First-principles data

The Cl–Si complex (Cl_C–Si_C) in 4H-CSi (4H polytype, charge +2, spin 1/2, on the hexagonal site of C and the quasi-cubic site of C, about Cs symmetry, nucleus: Si with 4 C at 1.88 to 1.92 Å and 1 Si at 2.62 Å, 2.62 Å from the atom with the most spin) was studied in DD-PBE0 on HSE06 geometries (remark: the isotropic part lacks core polarization), where its ²⁹Si isotropic hyperfine coupling constant equals -0.13 MHz and its anisotropic HF interaction constant b for ²⁹Si (defined by A∥ = a + 2b) equals -1.50 MHz.
Within PBEsol on HSE06 geometries, the Pt–S complex (Pt_Si–S_Si) in diamond cubic Si (charge 0, spin 1, about C3v symmetry, nucleus: Si with 4 Si at 2.35 to 2.36 Å, 6.05 Å from the atom with the most spin, mean of 3 alike) (remark: the ground state is unsure; a mean over unlike nuclei or directions; not a gapped ground state in this method; sensitive to the k-mesh; rough, as it's sensitive to the k-mesh; the isotropic part lacks core polarization) is found to have a ²⁹Si isotropic hyperfine coupling constant of -4.21 MHz and an anisotropic HF interaction constant b for ²⁹Si (defined by A∥ = a + 2b) of -0.58 MHz.